First-principles data

Q: What does DFT-r2SCAN give for an O atom (bonded to 2 In, 1 Ga and 1 Zn; 3.85 Å from the defect) at an O vacancy holding one H (charge -1; as H on metal; the missing O was bonded to 2 Ga and 1 Zn; nearest metals Zn at 1.4 Å, Ga at 1.4 Å, Ga at 2.0 Å, Zn at 3.4 Å and Zn at 3.7 Å) in amorphous InGaZnO4 (cooled at 3 K/ps) (remark: not checked against measurements; a learned potential made the glass; it may ionize in a larger cell; metals trap two of the electrons, and in HSE06 such forms are almost never as stable as charge +1; without the cell's charged background, about 0.2 eV higher per unit of positive charge; with the core hole its sign may differ)?
A: The initial-state O 1s core-level binding energy shift relative to the O average in the defect-free film is 0.14 eV and the initial-state chemical shift of the O 1s XPS binding energy from the same atom's defect-free value is 0.00 eV.

Q: What does DFT-r2SCAN give for an O atom (bonded to 2 In and 1 Ga; 3.16 Å from the defect) (the lower in shift of 2 such) at interstitial H (charge +1; as a hydroxyl; nearest metals In at 2.7 Å, In at 2.8 Å, In at 2.9 Å, In at 2.9 Å and In at 3.0 Å) in a-InGaZnO (In:Ga:Zn = 2:3:1) (remark: not checked against measurements; a learned potential made the glass; without the cell's charged background, about 0.2 eV higher per unit of positive charge; with the core hole its sign may differ)?
A: The initial-state O 1s core-level binding energy shift relative to the O average in the defect-free film is -0.62 eV and the initial-state chemical shift of the O 1s XPS binding energy from the same atom's defect-free value is 0.06 eV.

Task: estimate the DFT-r2SCAN result for an O atom (neighbours Zn at 1.93 Å (which has 4 O), Zn at 1.95 Å (4 O), In at 2.14 Å (6 O), Ga at 2.16 Å (5 O); 3.12 Å from the defect) at an O vacancy (charge 0; the missing O was bonded to 1 Ga and 2 Zn; nearest metals Ga at 1.6 Å, Zn at 1.6 Å, Zn at 2.8 Å, Zn at 3.0 Å and Zn at 3.3 Å) in amorphous In-Ga-Zn oxide (In:Ga:Zn = 2:1:1) (remark: not checked against measurements; a learned potential made the glass; with the core hole its sign may differ).
Answer: initial-state O 1s core-level binding energy shift relative to the O average in the defect-free film -0.21 eV and initial-state chemical shift of the O 1s XPS binding energy from the same atom's defect-free value 0.58 eV